Simulation summary

Bi3Co2NbO9 (P21/c) | r2SCAN+U | modulus of rigidity 52.8 GPa | E 138 GPa
Ca3Ta2Nb4O12 (Pmc21) | r²SCAN | modulus of rigidity 85 GPa | E 218 GPa
Cs2BeSnTe4 (C2/c) | r²SCAN | modulus of rigidity 9 GPa | E 23 GPa
CoPt (I41/amd) | r²SCAN | modulus of rigidity 88 GPa | E 233 GPa [measured: CoPt (phase not stated): Young's modulus 196.13 GPa (tempered after quenching, partly ordered)]